Simulation summary

crystal, space group, case, theory, remark, result
Zn2SnGeN4, I-4, +1% uniaxial strain along [001], DFT-r2SCAN, -, average lateral strain -0.378 %
intermetallic MoCu, Pmma, -, DFT-PBEsol, -, mean atomic volume 13.4 Å³/atom
intermetallic Mg2ScPb, P4/mmm, -, DFT-PBEsol, -, mean atomic volume 22.1 Å³/atom
yttrium scandium gallium nitride Y2Sc2GaN5, Immm, -, DFT-PBEsol, without LO-TO splitting, highest Γ-point phonon frequency 643 1/cm